Calculated properties

| formula | symmetry | theory | remark | result |
|---|---|---|---|---|
| CoWF6 | R-3, no. 148 | r2SCAN+U | - | energy of formation -2.6 eV per atom |
| SrNi5 | P-3, no. 147 | r²SCAN | the magnetic order is undecided | net moment 0.0 μB per atom |
| NiFeO(AsO4) | C2/m, no. 12 | r2SCAN+U | - | spin polarisation of a current along its best direction 0.0 %; largest altermagnetic splitting 0.00 eV; mean altermagnetic splitting 0.000 eV; lead of the best altermagnetic order over the best other -23.7 meV per magnetic atom |
| LuOF | R-3m | DD-r2SCANH with spin-orbit coupling | - | excess of the least direct gap over the band gap by DD-r2SCANH 0.07 eV |
| Zr3Nb7C3 | P4/mmm | r²SCAN | - | net moment 0.0 μB per atom |
| BaZnAsF | P4/nmm, no. 129 | r²SCAN | - | density 5.74 g/cm³; energy above competing phases -25 meV/atom; cohesive energy 3.92 eV/atom |
| VZn3 | Pm-3m | GGA-PBE | - | energy of formation -0.1 eV per atom |
| AgFeS2 | Pmc21 | r2SCAN+rVV10 | - | net moment 0.0 μB per atom |
| MgCu4In | F-43m, no. 216 | GGA-PBE | - | shear modulus 33 GPa; Young's modulus 89 GPa |
| CdFe2S4 | Pban | r²SCAN | - | energy of formation -0.5 eV per atom |
| CaO2 | Immm, no. 71 | DD-RSH-CAM | - | calculated excess of the least direct gap over the band gap by DD-RSH-CAM 0.57 eV |
| ThBC | Cmcm | rev-vdW-DF2 | - | energy of formation -0.5 eV per atom |